elementary step CH₃C(N)NC(CH₂)O* + O* → CH₃C(N)NC(CH)O* + OH* on Cu(111); r2SCAN+rVV10//rev-vdW-DF2 (remark: the same calculation in rev-vdW-DF2 missed its lab check); energy barrier measured from the isolated adsorbed reactants 1.30 eV
the reaction C2H5* + O* → C2H4* + OH* on Ru(10-11); rev-vdW-DF2 (remark: this method missed its lab check; a lower path, on which other bonds change too, may exist); energy barrier measured from the isolated adsorbed reactants 1.17 eV
the reaction CH3C(CH)O* + O* → CH3C(C)O* + OH* on Mo(110); optB88-vdW//rev-vdW-DF2 (remark: the same calculation in rev-vdW-DF2 missed its lab check); energy barrier measured from the isolated adsorbed reactants 1.32 eV
reaction Co(iPr-amd)* + O* → Co(CH3CH(CH2)NC(CH3)NCH(CH3)CH3)* + OH* on Co(0001), iPr-amd: N,N'-diisopropylacetamidinate; optB88-vdW//rev-vdW-DF2 (remark: the same calculation in rev-vdW-DF2 missed its lab check); energy barrier measured from the isolated adsorbed reactants 1.60 eV
elementary step CHC* + O* → C2* + OH* on Rh(111); rev-vdW-DF2 (remark: this method missed its lab check); energy barrier measured from the isolated adsorbed reactants 1.72 eV
reaction Ir(cod)* + O* → Ir(cyclo[CCH2CH2CHCHCH2CH2CH])* + OH* on Ir(211), cod: 1,5-cyclooctadiene; rev-vdW-DF2 (remark: this method missed its lab check); energy barrier measured from the isolated adsorbed reactants 1.13 eV
I abstraction from CuI* by Al(CH₃CH(CH₂)CH₃)3* to produce Cu* and Al(CH₃CH(CH₂)CH₃)3I* on the Al-terminated θ-CuAl₂(001) slab; RPBE//rev-vdW-DF2 (remark: only an estimate, as no saddle converged; further bonds break past the saddle); energy barrier measured from the isolated adsorbed reactants 1.77 eV
the reaction Al(CH3CH(CH2)CH3)3F* + IrF5* → Al(CH3CH(CH2)CH3)2F* + Ir(CH3CH(CH2)CH3)F5* on Al/Ir-terminated IrAl(110); RPBE//rev-vdW-DF2 (remark: a bond is so stretched that an adsorbate may be little more than its pieces; the path may rise further; the barrier may be far too high, as the path may not begin at the reactant's lowest pose; the path may not begin at the reactant's pose; only an estimate, as no saddle converged); energy barrier measured from the isolated adsorbed reactants 3.09 eV
elementary step CHCHCHC* + O* → CCHCHC* + OH* on Ni(111); RPBE//rev-vdW-DF2; energy barrier measured from the isolated adsorbed reactants 1.29 eV
the reaction Ti(C2H5)Cl3* + H* → TiCl3* + C2H6* on Al-terminated Al3Ti(110); r2SCAN+rVV10//rev-vdW-DF2 (remark: the same calculation in rev-vdW-DF2 missed its lab check); energy barrier measured from the isolated adsorbed reactants 0.85 eV
Al(CH₃)₂ClI(ads) + TiI₃(ads) → Ti(CH₃)I₃(ads) + Al(CH₃)ClI(ads) on Al-terminated γ-TiAl(110); RPBE//rev-vdW-DF2 (remark: the saddle is only one stage's, and another may be higher; the barrier may be too low, as DFT didn't follow the whole path; DFT didn't follow the whole path); energy barrier measured from the isolated adsorbed reactants 1.23 eV
*Ta(NH)F₂ + *H → *Ta(NH)F + *HF step over N-terminated ε-phase TaN(10-11); RPBE//rev-vdW-DF2 (remark: freeing the products takes more than this barrier; only an estimate, as no saddle converged; a reactant or product has no intact minimum); energy barrier measured from the isolated adsorbed reactants 2.65 eV